Computed values

* Sc2Ta2AuAg in Cm: PBE average distance from Ta to its 12 nearest neighbors 3.001 Å